First-principles data

PBE0-D3(BJ)//ωB97X-D3(BJ) gives the gas-phase dissociative ionization e⁻ + SiMeI2 → SiI2 + CH3⁺ + 2 e⁻ (remark: not checked against measurements) a thermochemical threshold energy at 0 K of 12.23 eV.
PBE0-D3(BJ)//ωB97X-D3(BJ) predicts that the gas-phase dissociative electron attachment e⁻ + C2H6 → C2H5 + H⁻ (parent molecule: ethane) (remark: not checked against measurements) has a thermochemical threshold energy at 0 K of 3.54 eV.
ωB97M-V//ωB97X-D3(BJ) gives the gas-phase dissociative ionization e⁻ + GaMe2(dmp) → GaMe2 + dmp⁺ (rearranged) + 2 e⁻ (dmp: 3-dimethylaminopropyl) (remark: not checked against measurements) a thermochemical threshold energy at 0 K of 8.77 eV.
B2GP-PLYP-D3(BJ)//ωB97X-D3(BJ) gives dissociative electron ionisation of an isolated Nb(NH2)5 molecule into Nb(NH2)4⁺, neutral NH2 and 2 outgoing electrons (remark: not checked against measurements) a thermochemical threshold energy at 0 K of 8.39 eV.
r2SCAN-D4//ωB97X-D3(BJ) predicts that the NCO⁻ + TeH fragmentation channel in DEA to gaseous TeH(NCO) (remark: not checked against measurements) has a thermochemical threshold energy at 0 K of -1.04 eV.
PBE0-D3(BJ)//ωB97X-D3(BJ) predicts that dissociative electron ionisation of an isolated As(OH)3 molecule into As(OH)2⁺, neutral OH and 2 outgoing electrons (remark: not checked against measurements) has a thermochemical threshold energy at 0 K of 11.34 eV.
r2SCAN-D4//ωB97X-D3(BJ) predicts that the GaH2⁺ + Br + 2e⁻ channel in electron ionization of gaseous GaH2Br (remark: not checked against measurements) has a thermochemical threshold energy at 0 K of 11.14 eV.
CCSD(T)//ωB97X-D3(BJ) gives the gas-phase dissociative electron attachment e⁻ + W(O)Me → WMe + O⁻ (remark: not checked against measurements) a thermochemical threshold energy at 0 K of 5.95 eV.
ωB97M-V//ωB97X-D3(BJ) predicts that the gas-phase dissociative ionization e⁻ + HfCl(OMe)2 → Hf(OMe)2 + Cl⁺ + 2 e⁻ (remark: not checked against measurements) has a thermochemical threshold energy at 0 K of 18.00 eV.
r2SCAN-D4//ωB97X-D3(BJ) predicts that the gas-phase dissociative ionization e⁻ + MgEt(NH2) → MgEt⁺ + NH2 + 2 e⁻ (remark: not checked against measurements) has a thermochemical threshold energy at 0 K of 9.86 eV.
ωB97M-V//ωB97X-D3(BJ) predicts that the gas-phase ion-pair formation e⁻ + PN → P⁻ + N⁺ + e⁻ (parent molecule: phosphorus mononitride) (remark: not checked against measurements) has a thermochemical threshold energy at 0 K of 20.03 eV.
r2SCAN-D4//ωB97X-D3(BJ) predicts that the gas-phase dissociative electron attachment e⁻ + ZrCl(NMe2) → Zr(NMe2) + Cl⁻ (remark: not checked against measurements; a ground state's spin is unsure) has a thermochemical threshold energy at 0 K of 1.93 eV.
ωB97M-V//ωB97X-D3(BJ) gives gas-phase dissociative attachment (e + MoBr(CO)4 → CO + MoBr(CO)3⁻) (remark: not checked against measurements) a thermochemical threshold energy at 0 K of -2.27 eV.
PBE0-D3(BJ)//ωB97X-D3(BJ) predicts that electron-impact dissociative attachment of SiFClBr2 gas forming SiFClBr and Br⁻ (remark: not checked against measurements) has a thermochemical threshold energy at 0 K of 0.64 eV.
r2SCAN-D4//ωB97X-D3(BJ) gives the NH2⁻ + P(NH2)2 fragmentation channel in DEA to gaseous P(NH2)3 (remark: not checked against measurements) a thermochemical threshold energy at 0 K of 2.72 eV.
PBE0-D3(BJ)//ωB97X-D3(BJ) gives the gas-phase electron-impact dissociative ionization Si(SiH3)F + e⁻ → F⁺ + Si(SiH3) + 2e⁻ (remark: not checked against measurements) a thermochemical threshold energy at 0 K of 23.20 eV.
B2GP-PLYP-D3(BJ)//ωB97X-D3(BJ) gives the gas-phase dissociative electron attachment e⁻ + TaCl4(NEtMe) → TaCl4 + NEtMe⁻ (remark: not checked against measurements) a thermochemical threshold energy at 0 K of 2.93 eV.
PBE0-D3(BJ)//ωB97X-D3(BJ) predicts that the gas-phase dissociative electron attachment e⁻ + TiCl(OMe)3 → Ti(OMe)3⁻ + Cl (remark: not checked against measurements) has a thermochemical threshold energy at 0 K of 4.35 eV.
PBE0-D3(BJ)//ωB97X-D3(BJ) gives the gas-phase dissociative electron attachment e⁻ + TeMe(NCO) → Te(NCO) + CH3⁻ (remark: not checked against measurements) a thermochemical threshold energy at 0 K of 2.30 eV.
ωB97M-V//ωB97X-D3(BJ) gives the gas-phase dissociative electron attachment e⁻ + ZnH(NEt2) → ZnH⁻ + NEt2 (remark: not checked against measurements) a thermochemical threshold energy at 0 K of 2.22 eV.
r2SCAN-D4//ωB97X-D3(BJ) predicts that the gas-phase dissociative electron attachment e⁻ + SiF2(SMe) → SiF2 + SMe⁻ (remark: not checked against measurements) has a thermochemical threshold energy at 0 K of 0.21 eV.
ωB97M-V//ωB97X-D3(BJ) gives the SiH3⁺ + NH2⁻ channel in the electron-impact ion-pair dissociation of gas-phase SiH3(NH2) (remark: not checked against measurements) a thermochemical threshold energy at 0 K of 11.70 eV.
ωB97M-V//ωB97X-D3(BJ) predicts that the gas-phase dissociative electron attachment e⁻ + WF2(NH2) → WF(NH2)⁻ + F (remark: not checked against measurements; a ground state's spin is unsure) has a thermochemical threshold energy at 0 K of 4.90 eV.
B2GP-PLYP-D3(BJ)//ωB97X-D3(BJ) predicts that the gas-phase dissociative ionization e⁻ + InH(OMe) → In(OMe)⁺ + H + 2 e⁻ (remark: not checked against measurements) has a thermochemical threshold energy at 0 K of 9.06 eV.
ωB97M-V//ωB97X-D3(BJ) gives the F⁻ + SF5⁺ ion-pair channel of gas-phase SF6 under electron impact (remark: not checked against measurements) a thermochemical threshold energy at 0 K of 10.64 eV.
CCSD(T)//ωB97X-D3(BJ) predicts that ion-pair production in the gas phase (e + AlH(OH2) → H2O⁺ + AlH⁻ + e) (remark: not checked against measurements; a structure keeps a stray imaginary mode) has a thermochemical threshold energy at 0 K of 12.70 eV.
PBE0-D3(BJ)//ωB97X-D3(BJ) predicts that the gas-phase dissociative ionization e⁻ + AcOH → CH3CO + OH⁺ + 2 e⁻ (parent molecule: acetic acid) has a thermochemical threshold energy at 0 K of 17.56 eV.
ωB97M-V//ωB97X-D3(BJ) gives the gas-phase dissociative ionization e⁻ + SiCpF2 → SiF2 + Cp⁺ + 2 e⁻ (remark: not checked against measurements) a thermochemical threshold energy at 0 K of 9.14 eV.
PBE0-D3(BJ)//ωB97X-D3(BJ) gives gas-phase dissociative attachment (e + W(CO)5(PH3) → PH3 + W(CO)5⁻) (remark: not checked against measurements) a thermochemical threshold energy at 0 K of -0.52 eV.
PBE0-D3(BJ)//ωB97X-D3(BJ) gives the gas-phase ion-pair formation e⁻ + Ru(PMe3) → Ru⁻ + PMe3⁺ + e⁻ (remark: not checked against measurements; an atom's spin-orbit lowering may be too small) a thermochemical threshold energy at 0 K of 8.27 eV.
ωB97M-V//ωB97X-D3(BJ) gives the gas-phase dissociative electron attachment e⁻ + SiHMe(OEt) → SiHMe⁻ + OEt (remark: not checked against measurements; a structure keeps a stray imaginary mode) a thermochemical threshold energy at 0 K of 2.98 eV.
r2SCAN-D4//ωB97X-D3(BJ) predicts that the gas-phase dissociative ionization e⁻ + TiClBr2 → TiBr2⁺ + Cl + 2 e⁻ (remark: not checked against measurements) has a thermochemical threshold energy at 0 K of 12.46 eV.